First-principles data

PET-OMAD-S (machine-learned potential) predicts that Ir4AlGa3 in Im-3m has a bulk modulus B of 223 GPa.